DFT results

* ruthenium (0001) bearing a complete H adlayer in the fcc positions, C atom (in C10H31N5Ta, which has no bond to the surface; bonded to 3 H and N; one of 10 alike) of reacted Ta(NMe2)5 (turned into C10H31N5Ta (with H from the slab, with no bond to the surface)), coverage 0.99 × 10¹⁴ cm⁻²: r2SCAN ΔSCF on r2SCAN+rVV10 geometries (remark: not checked against measurements; other products may be lower; the hole is probably overscreened in this small cell; a charge-transfer final state, so the main line may lie higher) ΔEB(C 1s) relative to C bound to 3 H and N in PDMAT vapor, vacuum-referenced by adding the adsorbate-free surface's work function 0.77 eV, final-state (screening) part of the C 1s shift (relative to C bonded to 3 H and N in gaseous Ta(NMe2)5, after adding the adsorbate-free surface's work function) -1.60 eV